Calculated properties

* ScNiAs in F-43m: DFT-r2SCAN lowest E_f (antisite pair) 7.21 eV